Calculated properties

optB88-vdW//rev-vdW-DF2 run on AlH3(N(CH3)3) adsorbed on Al-terminated θ-CuAl2(001) precovered with 2.2 hfac per nm², 1.83 nm² cell, hfac: hexafluoroacetylacetonate (remark: the same calculation in rev-vdW-DF2 missed its lab check on clean surfaces; the surface itself rearranges; the layer rearranges into a lower form than its reference; the layer has a lower arrangement that the search missed; the search may have missed a lower arrangement of the layer) finished: binding energy to the surface (negative if bound) = -2.18 eV
HSE06 ΔSCF on r²SCAN+rVV10 geometries run on bare In0.5Ga0.5As(110), O atom (bonded to O, and to As of the surface) of intact adsorbed O3, coverage 0.69 per nm² (remark: not checked against measurements; the alloy is an ordered stand-in; at best metastable, as a reacted form is lower; less sure, as electrons probably drifted into a level that the hole pulls down) finished: O 1s BE shift (reference: O attached to O in O3 vapor) = -5.08 eV
HSE06 run on a Ga vacancy with added 2 H near the interface of amorphous Al2O3 on amorphous InGaZnO4, 2.2 Å into the amorphous InGaZnO4 from interface 1 (remark: one site in one model; the passivant doesn't stay bonded at the defect) finished: total spin magnetization in charge state -1 = 0.00 μB
r²SCAN+rVV10+SOC run on Pd_ad on free-standing ML GaS (remark: the same atoms are lower as another defect; an unsure charge correction; such values missed their lab check) finished: (1-/2-) CTL above the VBM = 3.13 eV, (1-/2-) CTL below the CBM = -0.33 eV, Fermi-level position of the -1/-2 charge-state transition, with the vacuum level as zero = -3.36 eV
B3LYP-D4/C-PCM run on first intermediate on the reaction path for Si–Ge cleavage by NH2O⁻(aq) in SiGe modeled as the SiH2(OH)-GeH3 cluster, 3 further explicit waters, etchant at 1 mol/L, associative path; at this point: adduct finished: Si(central)–Ge(leaving) bond length = 2.416 Å
HSE06 run on 2H-MoSe2 in P63/mmc, I on Se's site, with the pure elements as reservoirs (remark: not checked against measurements) finished: defect formation energy with EF halfway between the VBM and CBM = 1.81 eV, stable charge state q at midgap EF = 1 e, formation energy in the +1 charge state with the Fermi level at the valence band maximum = 1.11 eV, formation energy in the -1 charge state with the Fermi level at the valence band maximum = 3.41 eV
HSE06 run on interstitial H near the HfO2/GaAs(001) interface, the GaAs being Ga-terminated, 0.7 Å into the amorphous HfO2 from interface 2, the lower cation-terminated (001) face of GaAs against HfO2, bonded to 1 O at charge +1, bonded to 1 O at charge -1 (remark: one site in one model; a metastable level; the H stays a proton, with its electrons on the stack's own atoms; this method missed its lab check) finished: 0/-1 trap level above the GaAs valence band edge = 1.09 eV, E_CBM(GaAs) − ε(0/-1) = 0.16 eV, thermodynamic transition level ε(0/-1) relative to the valence band maximum of amorphous HfO2 = 3.28 eV, thermodynamic transition level (0/-1), energy below the conduction band minimum of amorphous HfO2 = 2.27 eV
rev-vdW-DF2 run on splitting of adsorbed CHC into adsorbed C2 and one hydrogen adatom on Si-terminated NbSi2(10-12) with silicon predeposited at an areal density of 11.7 atoms/nm², lateral cell area: 1.53 nm² (remark: this method missed its lab check on clean surfaces' barriers; the surface itself rearranges; the layer has a lower arrangement that the search missed; the barrier may be too high, as the path starts above the reactants' lowest state; a lower path, on which other bonds change too, may exist) finished: activation energy from the adsorbed reactant = 1.96 eV